| Compound | Case | Theory | Remark | Result |
|---|---|---|---|---|
| the aqueous cleavage of the Si-Si bond of Si(OH)3-Si(SiH3)(GeH3)2 (a cluster model of SiGe) by HF | 3 further explicit waters, etchant at 1 mol/L, associative path | ωB97M-V/SMD//B3LYP-D4 | this method missed its lab check | electronic energy of the reactant complex relative to the separated reactants -42.3 kJ/mol; electronic energy of the first transition state relative to the separated reactants (Si-F forms and H transfer) -14.8 kJ/mol; electronic energy of the first intermediate relative to the separated reactants (adduct) -33.5 kJ/mol; electronic energy of the second transition state relative to the separated reactants (Si-Si breaks) -11.7 kJ/mol; electronic energy of the second intermediate relative to the separated reactants (with the bond broken and a new group on the center) -29.6 kJ/mol; electronic energy of the third transition state relative to the separated reactants (H transfer) -19.5 kJ/mol |
| aqueous cleavage of the B-O bond of [BF3-OSiH3]⁻ (a cluster model of borosilicate glass) by acid hydrolysis with H3O⁺ | 3 further explicit waters, etchant at 1 mol/L, direct path with no adduct | ωB97M-V/SMD//B3LYP-D4 | this method missed its lab check | electronic energy of the reactant complex relative to the separated reactants -47.3 kJ/mol; electronic energy of the transition state relative to the separated reactants (B-O forms, B-O breaks and H transfer) 51.8 kJ/mol; electronic energy of the product complex relative to the separated reactants -37.8 kJ/mol |
| the aqueous cleavage of the B-O bond of B(OH)2-OSi(OH)3 (a cluster model of borosilicate glass) by F⁻ | 1 further explicit water, etchant at 1 mol/L, associative path | ωB97M-V/SMD//B3LYP-D4 | this method missed its lab check; with so few waters the separated reactants lie too high, so the etchant seems too reactive | electronic energy of the reactant complex relative to the separated reactants -85.8 kJ/mol; electronic energy of the first transition state relative to the separated reactants (B-F forms) -53.8 kJ/mol; electronic energy of the intermediate relative to the separated reactants (adduct) -92.0 kJ/mol; electronic energy of the second transition state relative to the separated reactants (B-O breaks) -11.1 kJ/mol; electronic energy of the product complex relative to the separated reactants -89.8 kJ/mol |
| the aqueous oxidation of the Si-H bond of Si(SiH3)F2-H (a cluster model of silicon) by H2O2 with F⁻ | 3 further explicit waters, etchant at 1 mol/L, its parts already together, multistep oxidation | ωB97M-V/SMD//B3LYP-D4 | this method missed its lab check | electronic energy of the reactant complex relative to the separated reactants -39.2 kJ/mol; electronic energy of the first transition state relative to the separated reactants (Si-O forms and H transfer) -18.6 kJ/mol; electronic energy of the intermediate relative to the separated reactants (adduct) -43.0 kJ/mol; electronic energy of the second transition state relative to the separated reactants (Si-F forms, H-O forms, Si-H breaks, O-O breaks and H transfer) 21.9 kJ/mol; electronic energy of the product complex relative to the separated reactants -533.7 kJ/mol |
| HF-induced Si–C bond scission in Si(OH)3–CH3 (low-k OSG cluster model) in water | no further explicit waters, etchant at 1 mol/L, associative path | ωB97M-V/SMD//B3LYP-D4 | this method missed its lab check | electronic energy of the reactant complex relative to the separated reactants -30.0 kJ/mol; electronic energy of the first transition state relative to the separated reactants (Si-F forms and H transfer) 54.5 kJ/mol; electronic energy of the intermediate relative to the separated reactants (adduct) 7.6 kJ/mol; electronic energy of the second transition state relative to the separated reactants (Si-C breaks and H transfer) 121.4 kJ/mol; electronic energy of the product complex relative to the separated reactants -140.7 kJ/mol |
| Sn-O bond breaking by aqueous HF/H3O⁺ etchant in the SnF3-OSi(OH)3 cluster model of Sn silicate | 3 further explicit waters, etchant at 1 mol/L, its parts already together, a path on which the metal first binds the new group | ωB97M-V/SMD//B3LYP-D4 | this method missed its lab check; includes the metal's uptake of water; the metal may hold too few waters; forms with a further bridge, which can be much lower, were left out | electronic energy of the reactant complex relative to the separated reactants -171.4 kJ/mol; electronic energy of the first transition state relative to the separated reactants (Sn-F forms and H transfer) -132.6 kJ/mol; electronic energy of the first intermediate relative to the separated reactants (with the bond whole and a new group other than water on the metal) -188.2 kJ/mol; electronic energy of the second transition state relative to the separated reactants (H transfer) -179.7 kJ/mol; electronic energy of the second intermediate relative to the separated reactants (with the bond whole and a new group other than water on the metal) -185.0 kJ/mol; electronic energy of the third transition state relative to the separated reactants (Sn-O breaks) -152.0 kJ/mol |
| cleavage of the In–N bond by aqueous F⁻ in the InCl2(H2O)-NHIn(OH)2(H2O) cluster model of InN | 3 further explicit waters, etchant at 1 mol/L, a path on which the metal first binds the new group | ωB97M-V/SMD//B3LYP-D4 | this method missed its lab check; includes the metal's uptake of water; the metal may hold too few waters; forms with a further bridge, which can be much lower, were left out | electronic energy of the reactant complex relative to the separated reactants -121.2 kJ/mol; electronic energy of the first transition state relative to the separated reactants (In-F forms) -88.6 kJ/mol; electronic energy of the intermediate relative to the separated reactants (with the bond whole and a new group other than water on the metal) -120.8 kJ/mol; electronic energy of the second transition state relative to the separated reactants (In-N breaks) -49.0 kJ/mol; electronic energy of the product complex relative to the separated reactants -124.8 kJ/mol |
| aqueous H2O2 oxidation of the Si–H bond of SiH2(NH2)–H as a molecular model of hydrogen-rich nitride or polysilazane | 3 further explicit waters, etchant at 1 mol/L, multistep oxidation | ωB97M-V/SMD//B3LYP-D4 | this method missed its lab check | electronic energy of the reactant complex relative to the separated reactants -29.0 kJ/mol; electronic energy of the intermediate relative to the separated reactants (adduct) -77.3 kJ/mol; electronic energy of the product complex relative to the separated reactants -511.4 kJ/mol |
| Nb-O hydrolysis step in acidic wet etching of Nb2O5 (modeled by the NbO(OH)2-ONbO(OH)2 cluster) with aqueous H3O⁺ | 3 further explicit waters, etchant at 1 mol/L, hydrolysis | ωB97M-V/SMD//B3LYP-D4 | this method missed its lab check; includes the metal's uptake of water; the metal may hold too few waters; forms with a further bridge, which can be much lower, were left out | electronic energy of the reactant complex relative to the separated reactants -117.6 kJ/mol; electronic energy of the transition state relative to the separated reactants (Nb-O breaks) -77.6 kJ/mol; electronic energy of the product complex relative to the separated reactants -81.8 kJ/mol |
| the aqueous cleavage of the Si-Si bond of SiH2(SiH3)-SiH3 (a cluster model of silicon) by HF | 4 further explicit waters, etchant at 1 mol/L, direct path with no adduct | ωB97M-V/SMD//B3LYP-D4 | this method missed its lab check | electronic energy of the reactant complex relative to the separated reactants -21.5 kJ/mol; electronic energy of the transition state relative to the separated reactants (Si-F forms, Si-Si breaks and 3 H transfers) 61.3 kJ/mol; electronic energy of the product complex relative to the separated reactants -100.1 kJ/mol |
| aqueous cleavage of the Sn-O bond of SnF3-OSi(OH)3 (a cluster model of a silicate of Sn) by water | 3 further explicit waters, in pure water, hydrolysis | ωB97M-V/SMD//B3LYP-D4 | this method missed its lab check; includes the metal's uptake of water; the metal may hold too few waters; forms with a further bridge, which can be much lower, were left out | electronic energy of the reactant complex relative to the separated reactants -198.0 kJ/mol; electronic energy of the transition state relative to the separated reactants (Sn-O breaks) -136.3 kJ/mol; electronic energy of the product complex relative to the separated reactants -178.5 kJ/mol |
| aqueous Ga(OH)2(H2O)-PH2 + H3PO4 reaction (Ga–P cleavage, GaP cluster model) | 1 further explicit water, etchant at 1 mol/L, a path on which the metal first binds the new group | ωB97M-V/SMD//B3LYP-D4 | this method missed its lab check; includes the metal's uptake of water; the metal may hold too few waters | electronic energy of the reactant complex relative to the separated reactants -89.0 kJ/mol; electronic energy of the first transition state relative to the separated reactants (Ga-O forms) -60.3 kJ/mol; electronic energy of the first intermediate relative to the separated reactants (with the bond whole and a new group other than water on the metal) -111.8 kJ/mol; electronic energy of the second transition state relative to the separated reactants (2 H transfers) -30.7 kJ/mol; electronic energy of the second intermediate relative to the separated reactants (with the bond whole and a new group other than water on the metal) -85.6 kJ/mol; electronic energy of the third transition state relative to the separated reactants (Ga-P breaks) -84.7 kJ/mol |
| the aqueous cleavage of the Ge-O bond of Ge(OH)3-OGe(OH)3 (a cluster model of GeO2) by F⁻ | 6 further explicit waters, etchant at 1 mol/L, associative path | ωB97M-V/SMD//B3LYP-D4 | this method missed its lab check | electronic energy of the reactant complex relative to the separated reactants -88.4 kJ/mol; electronic energy of the first transition state relative to the separated reactants (Ge-F forms) -72.3 kJ/mol; electronic energy of the intermediate relative to the separated reactants (adduct) -104.0 kJ/mol; electronic energy of the second transition state relative to the separated reactants (Ge-O breaks) -42.0 kJ/mol; electronic energy of the product complex relative to the separated reactants -78.1 kJ/mol |
| aqueous oxidation of the Si-Si bond of SiF3-SiH2CH3 (a cluster model of carbon-doped silicon) by peracetic acid | 3 further explicit waters, etchant at 1 mol/L, multistep oxidation | ωB97M-V/SMD//B3LYP-D4 | this method missed its lab check | electronic energy of the reactant complex relative to the separated reactants -30.4 kJ/mol; electronic energy of the first transition state relative to the separated reactants (Si-O forms and H transfer) -13.9 kJ/mol; electronic energy of the intermediate relative to the separated reactants (adduct) -28.0 kJ/mol; electronic energy of the second transition state relative to the separated reactants (Si-O forms, Si-Si breaks, O-O breaks and H transfer) -2.7 kJ/mol; electronic energy of the product complex relative to the separated reactants -602.5 kJ/mol |
| aqueous hydrolysis of the Si-O bond of SiF2-O in the ring SiF2O(SiH2O) (a cluster model of strained SiO2), assisted by H3PO4 | 3 further explicit waters, etchant at 1 mol/L, associative path | ωB97M-V/SMD//B3LYP-D4 | this method missed its lab check | electronic energy of the reactant complex relative to the separated reactants -25.5 kJ/mol; electronic energy of the intermediate relative to the separated reactants (adduct) -82.4 kJ/mol; electronic energy of the second transition state relative to the separated reactants (Si-O breaks and 2 H transfers) -73.9 kJ/mol; electronic energy of the product complex relative to the separated reactants -163.2 kJ/mol |
| breaking of the silicon-silicon bond in Si(OH)3-SiH2SiH3 (a molecular model of silicon) by the F⁻ ion in water | 3 further explicit waters, etchant at 1 mol/L, associative path | ωB97M-V/SMD//B3LYP-D4 | this method missed its lab check | electronic energy of the reactant complex relative to the separated reactants -61.6 kJ/mol; electronic energy of the first transition state relative to the separated reactants (Si-F forms) -43.2 kJ/mol; electronic energy of the first intermediate relative to the separated reactants (adduct) -57.5 kJ/mol; electronic energy of the second transition state relative to the separated reactants (Si-Si breaks) -36.5 kJ/mol; electronic energy of the second intermediate relative to the separated reactants (with the bond broken and a new group on the center) -60.8 kJ/mol; electronic energy of the third transition state relative to the separated reactants (H transfer) -42.7 kJ/mol |
| aqueous Si(OH)2F-OSi(OH)3 + H3PO4 reaction (Si–O cleavage, SiO2 cluster model) | 2 further explicit waters, etchant at 1 mol/L, associative path | ωB97M-V/SMD//B3LYP-D4 | this method missed its lab check | electronic energy of the reactant complex relative to the separated reactants -70.8 kJ/mol; electronic energy of the first transition state relative to the separated reactants (Si-O forms) -41.5 kJ/mol; electronic energy of the intermediate relative to the separated reactants (adduct) -52.7 kJ/mol; electronic energy of the second transition state relative to the separated reactants (Si-O breaks and H transfer) -17.6 kJ/mol; electronic energy of the product complex relative to the separated reactants -49.0 kJ/mol |
| the aqueous cleavage of the Si-O bond of Si(C(CH3)3)(OH)2-OSiH3 (a cluster model of a low-k film or a silane's monolayer) by HF2⁻ | 3 further explicit waters, etchant at 1 mol/L, associative path | ωB97M-V/SMD//B3LYP-D4 | this method missed its lab check | electronic energy of the reactant complex relative to the separated reactants -47.8 kJ/mol; electronic energy of the first transition state relative to the separated reactants (Si-F forms) -4.2 kJ/mol; electronic energy of the intermediate relative to the separated reactants (adduct) -18.2 kJ/mol; electronic energy of the second transition state relative to the separated reactants (Si-O breaks and H transfer) -7.7 kJ/mol; electronic energy of the product complex relative to the separated reactants -57.4 kJ/mol |
| SiO2 etching by aqueous OH⁻ plus N(CH3)4⁺ (cluster Si(OSiH3)3-OSiH3, Si-O bond broken) | 3 further explicit waters, etchant at 1 mol/L, its parts already together, associative path | ωB97M-V/SMD//B3LYP-D4 | this method missed its lab check | electronic energy of the reactant complex relative to the separated reactants -32.2 kJ/mol; electronic energy of the first transition state relative to the separated reactants (Si-O forms) -37.9 kJ/mol; electronic energy of the intermediate relative to the separated reactants (adduct) -104.2 kJ/mol; electronic energy of the second transition state relative to the separated reactants (Si-O breaks) -66.0 kJ/mol; electronic energy of the product complex relative to the separated reactants -96.1 kJ/mol |
| Si-Si bond oxidation by H2O2 in water (silicon cluster model SiH(SiH3)2-SiH3) | no further explicit waters, etchant at 1 mol/L, one-step oxidation | ωB97M-V/SMD//B3LYP-D4 | this method missed its lab check | electronic energy of the reactant complex relative to the separated reactants -13.9 kJ/mol; electronic energy of the transition state relative to the separated reactants (2 Si-O bonds form, Si-Si breaks and O-O breaks) 112.0 kJ/mol; electronic energy of the product complex relative to the separated reactants -503.7 kJ/mol |
| the aqueous cleavage of the Si-P bond of SiF3-PH2 (a cluster model of phosphorus-doped silicon) by F⁻ | 3 further explicit waters, etchant at 1 mol/L, associative path | ωB97M-V/SMD//B3LYP-D4 | this method missed its lab check | electronic energy of the reactant complex relative to the separated reactants -17.1 kJ/mol; electronic energy of the first intermediate relative to the separated reactants (adduct) -95.3 kJ/mol; electronic energy of the second transition state relative to the separated reactants (Si-O forms) -77.0 kJ/mol; electronic energy of the second intermediate relative to the separated reactants (adduct) -92.1 kJ/mol; electronic energy of the third transition state relative to the separated reactants (Si-P breaks and 3 H transfers) -37.6 kJ/mol; electronic energy of the product complex relative to the separated reactants -173.1 kJ/mol |
| Hf–N bond-breaking step in wet etching of surface-oxidized hafnium nitride by aqueous H2O2 (Hf(OH)3-NH2 cluster, no O–O scission) | 3 further explicit waters, etchant at 1 mol/L, a path on which the metal first binds the new group | ωB97M-V/SMD//B3LYP-D4 | this method missed its lab check; includes the metal's uptake of water; the metal may hold too few waters | electronic energy of the reactant complex relative to the separated reactants -193.8 kJ/mol; electronic energy of the first transition state relative to the separated reactants (Hf-O forms) -167.1 kJ/mol; electronic energy of the first intermediate relative to the separated reactants (with the bond whole and a new group other than water on the metal) -179.7 kJ/mol; electronic energy of the second transition state relative to the separated reactants (2 H transfers) -144.7 kJ/mol; electronic energy of the second intermediate relative to the separated reactants (with the bond whole and a new group other than water on the metal) -205.0 kJ/mol; electronic energy of the third transition state relative to the separated reactants (2 H transfers) -171.9 kJ/mol |
| Si-N bond breaking by H2F3⁻(aq) in SiCN modeled as a Si(CH3)2(NH2)-NHSiH3 cluster | 3 further explicit waters, etchant at 1 mol/L, associative path | ωB97M-V/SMD//B3LYP-D4 | this method missed its lab check | electronic energy of the reactant complex relative to the separated reactants -80.6 kJ/mol; electronic energy of the first transition state relative to the separated reactants (Si-F forms and H transfer) -57.5 kJ/mol; electronic energy of the first intermediate relative to the separated reactants (adduct) -104.0 kJ/mol; electronic energy of the second transition state relative to the separated reactants (H transfer) -68.7 kJ/mol; electronic energy of the second intermediate relative to the separated reactants (adduct) -99.8 kJ/mol; electronic energy of the third transition state relative to the separated reactants (Si-F forms) -71.8 kJ/mol |
| HF attack with H3O⁺ on the Ge-Ge bond of GeH(GeH3)(OH)-GeH3 in aqueous solution (germanium cluster model) | 3 further explicit waters, etchant at 1 mol/L, its parts already together, associative path | ωB97M-V/SMD//B3LYP-D4 | this method missed its lab check | electronic energy of the reactant complex relative to the separated reactants -54.6 kJ/mol; electronic energy of the first transition state relative to the separated reactants (Ge-F forms and H transfer) -47.7 kJ/mol; electronic energy of the first intermediate relative to the separated reactants (adduct) -62.6 kJ/mol; electronic energy of the second transition state relative to the separated reactants (Ge-Ge breaks) 78.2 kJ/mol; electronic energy of the second intermediate relative to the separated reactants (with the bond broken and a new group on the center) 84.3 kJ/mol; electronic energy of the third transition state relative to the separated reactants (H transfer) 84.7 kJ/mol |
| SiH3-SiH3 as a silicon cluster model, Si-Si bond oxidized by H2O2(aq) | 1 further explicit water, etchant at 1 mol/L, one-step oxidation | ωB97M-V/SMD//B3LYP-D4 | this method missed its lab check | electronic energy of the reactant complex relative to the separated reactants -13.0 kJ/mol; electronic energy of the transition state relative to the separated reactants (2 Si-O bonds form, Si-Si breaks and O-O breaks) 90.7 kJ/mol; electronic energy of the product complex relative to the separated reactants -524.0 kJ/mol |
| Si-O bond breaking by HF2⁻(aq) in SiO2 modeled as a Si(OSiH3)F2-OSiH3 cluster | 6 further explicit waters, etchant at 1 mol/L, associative path | ωB97M-V/SMD//B3LYP-D4 | this method missed its lab check | electronic energy of the reactant complex relative to the separated reactants -31.5 kJ/mol; electronic energy of the first transition state relative to the separated reactants (Si-F forms) -30.5 kJ/mol; electronic energy of the first intermediate relative to the separated reactants (adduct) -63.3 kJ/mol; electronic energy of the second transition state relative to the separated reactants (Si-F forms and H transfer) -32.4 kJ/mol; electronic energy of the second intermediate relative to the separated reactants (adduct) -79.1 kJ/mol; electronic energy of the third transition state relative to the separated reactants (H transfer) -72.9 kJ/mol |
| the aqueous oxidation of the Si-Ge bond of Si(OH)3-GeH3 (a cluster model of SiGe) by H2O2 with HCl | 3 further explicit waters, etchant at 1 mol/L, its parts already together, multistep oxidation | ωB97M-V/SMD//B3LYP-D4 | this method missed its lab check | electronic energy of the reactant complex relative to the separated reactants -50.4 kJ/mol; electronic energy of the first transition state relative to the separated reactants (Si-O forms and 2 H transfers) 3.4 kJ/mol; electronic energy of the intermediate relative to the separated reactants (adduct) -11.9 kJ/mol; electronic energy of the second transition state relative to the separated reactants (Ge-O forms, Si-Ge breaks, O-O breaks and H transfer) 33.7 kJ/mol; electronic energy of the product complex relative to the separated reactants -536.5 kJ/mol |
| Al-N bond breaking by OH⁻(aq) in AlN modeled as an AlCl2(H2O)-NH2 cluster | 3 further explicit waters, etchant at 1 mol/L, hydrolysis | ωB97M-V/SMD//B3LYP-D4 | this method missed its lab check; includes the metal's uptake of water; the metal may hold too few waters | electronic energy of the reactant complex relative to the separated reactants -133.8 kJ/mol; electronic energy of the transition state relative to the separated reactants (Al-N breaks) -94.0 kJ/mol; electronic energy of the product complex relative to the separated reactants -138.0 kJ/mol |
| H3O⁺-assisted cleavage of the Sc–N bond by HF in water for the ScF2(H2O)-NHSc(OH)2(H2O) cluster model of ScN | 3 further explicit waters, etchant at 1 mol/L, its parts already together, a path on which the metal first binds the new group | ωB97M-V/SMD//B3LYP-D4 | this method missed its lab check; includes the metal's uptake of water; the metal may hold too few waters; forms with a further bridge, which can be much lower, were left out | electronic energy of the reactant complex relative to the separated reactants -260.2 kJ/mol; electronic energy of the first transition state relative to the separated reactants (Sc-F forms) -233.3 kJ/mol; electronic energy of the intermediate relative to the separated reactants (with the bond whole and a new group other than water on the metal) -284.9 kJ/mol; electronic energy of the second transition state relative to the separated reactants (Sc-N breaks and H transfer) -222.6 kJ/mol; electronic energy of the product complex relative to the separated reactants -344.5 kJ/mol |
| aqueous oxidation of the Si-Ge bond of SiH2-Ge on an edge of a ten-atom cage cut from silicon and capped with H, as on a (100) face, with Si elsewhere (a cluster model of SiGe) by peracetic acid | 3 further explicit waters, etchant at 1 mol/L, one-step oxidation | ωB97M-V/SMD//B3LYP-D4 | this method missed its lab check | electronic energy of the reactant complex relative to the separated reactants -33.3 kJ/mol; electronic energy of the product complex relative to the separated reactants -441.3 kJ/mol |
| the aqueous cleavage of the Si-O bond of SiF3-OSn(OH)3 (a cluster model of a silicate of Sn) by F⁻ | 3 further explicit waters, etchant at 1 mol/L, associative path | ωB97M-V/SMD//B3LYP-D4 | this method missed its lab check; includes the metal's uptake of water; the metal may hold too few waters; forms with a further bridge, which can be much lower, were left out | electronic energy of the reactant complex relative to the separated reactants -126.4 kJ/mol; electronic energy of the first transition state relative to the separated reactants (Si-F forms) -127.7 kJ/mol; electronic energy of the first intermediate relative to the separated reactants (adduct) -154.9 kJ/mol; electronic energy of the second transition state relative to the separated reactants (2 H transfers) -115.5 kJ/mol; electronic energy of the second intermediate relative to the separated reactants (adduct) -144.5 kJ/mol; electronic energy of the third transition state relative to the separated reactants (Si-O forms) -127.2 kJ/mol |
| Si-O bond-breaking step in wet etching of Ti silicate by aqueous HF plus H3O⁺ (cluster model Si(OH)3-OTi(OH)3) | 3 further explicit waters, etchant at 1 mol/L, its parts already together, associative path | ωB97M-V/SMD//B3LYP-D4 | this method missed its lab check; includes the metal's uptake of water; the metal may hold too few waters; forms with a further bridge, which can be much lower, were left out | electronic energy of the reactant complex relative to the separated reactants -116.8 kJ/mol; electronic energy of the first transition state relative to the separated reactants (Si-F forms and H transfer) -90.6 kJ/mol; electronic energy of the intermediate relative to the separated reactants (adduct) -126.6 kJ/mol; electronic energy of the second transition state relative to the separated reactants (Si-O breaks) -99.8 kJ/mol; electronic energy of the product complex relative to the separated reactants -107.9 kJ/mol |